{"formula": "La3YSc4Sb4", "sg": "I4mm, tetragonal", "case": "+1.8% shear strain between [001] and [100]", "xc": "HISS", "mean density of states in a window of roughly ±0.4 eV centred on EF [states/eV per atom]": 0.615, "strain energy Es [meV/atom]": 1.103, "shear stress τ [GPa]": 0.711}
{"formula": "YRu6P4", "sg": "P-6m2, hexagonal", "xc": "DFT (PBEsol)", "mean density of states in a window of roughly ±0.4 eV centred on EF [states/eV per atom]": 0.471, "G_VRH [GPa]": 118.5, "Young's modulus E in the Hill approximation [GPa]": 308.2, "elastic tensor component C11 [GPa]": 433.0, "elastic tensor component C12 [GPa]": 158.9, "elastic tensor component C13 [GPa]": 191.8}
{"formula": "SnSO", "sg": "P21212, orthorhombic", "xc": "rVV10", "mean density of states in a window of roughly ±0.4 eV centred on EF [states/eV per atom]": 0.107}
{"formula": "Ca6NiPd2In3", "sg": "Cmmm, orthorhombic", "xc": "HISS", "mean density of states in a window of roughly ±0.4 eV centred on EF [states/eV per atom]": 0.397, "highest phonon frequency at q = 0 for the cell used in the calculation [cm⁻¹]": 204.8}
{"formula": "RuPdNi2Si8", "sg": "P4/mmm, tetragonal", "xc": "HSE06 hybrid DFT", "remark": "doubtful", "mean density of states in a window of roughly ±0.4 eV centred on EF [states/eV per atom]": 0.186}
{"formula": "NiPt2Ag3Bi6", "sg": "R-3, rhombohedral", "xc": "r2SCAN meta-GGA", "mean density of states in a window of roughly ±0.4 eV centred on EF [states/eV per atom]": 0.358, "highest phonon frequency at q = 0 for the cell used in the calculation [cm⁻¹]": 155.0, "enthalpy of mixing ΔH_mix from the P-3m1 end members PtAgBi2 and NiAgBi2 [meV/atom]": 1.059}
{"formula": "Mn3AuN", "sg": "P-4m2, tetragonal", "xc": "HSE06 hybrid DFT", "mean density of states in a window of roughly ±0.4 eV centred on EF [states/eV per atom]": 0.272, "largest single-site spin moment (m_max) [Bohr magnetons]": 3.964}
{"formula": "Hf2Zr2Se4STe3", "sg": "Pm, monoclinic", "xc": "rVV10", "mean density of states in a window of roughly ±0.4 eV centred on EF [states/eV per atom]": 0.224, "highest phonon frequency at q = 0 for the cell used in the calculation [cm⁻¹]": 281.6}
{"formula": "Sc6Se3Te2O", "sg": "C2/m, monoclinic", "xc": "TM", "mean density of states in a window of roughly ±0.4 eV centred on EF [states/eV per atom]": 0.555}
{"formula": "W2Al2S5O3", "sg": "P1", "xc": "BEEF-vdW", "mean density of states in a window of roughly ±0.4 eV centred on EF [states/eV per atom]": 0.310}
{"formula": "TaTi3C2", "sg": "P-3m1, trigonal", "xc": "DFT (PBEsol)", "mean density of states in a window of roughly ±0.4 eV centred on EF [states/eV per atom]": 0.806, "highest phonon frequency at q = 0 for the cell used in the calculation [cm⁻¹]": 719.0, "enthalpy of mixing ΔH_mix from the P-3m1 end members Ti2C and Ta2C [meV/atom]": 8.987}
{"formula": "Ta2WSnTe8", "sg": "P3m1", "xc": "DFT-LDA", "mean density of states in a window of roughly ±0.4 eV centred on EF [states/eV per atom]": 0.573}
{"formula": "Hf3NbRu2Zn2", "sg": "I4mm", "xc": "DFT-LDA", "mean density of states in a window of roughly ±0.4 eV centred on EF [states/eV per atom]": 0.713}
{"formula": "ZrGe5Ta2C2", "sg": "I4/mmm, tetragonal", "xc": "r2SCAN meta-GGA", "mean density of states in a window of roughly ±0.4 eV centred on EF [states/eV per atom]": 0.676, "highest phonon frequency at q = 0 for the cell used in the calculation [cm⁻¹]": 963.8}
{"formula": "Sc2Sb", "sg": "P4/nmm", "xc": "TM", "mean density of states in a window of roughly ±0.4 eV centred on EF [states/eV per atom]": 0.840}
{"formula": "Ti3WZn2", "sg": "P4/mmm", "xc": "DFT (PBEsol)", "mean density of states in a window of roughly ±0.4 eV centred on EF [states/eV per atom]": 0.865}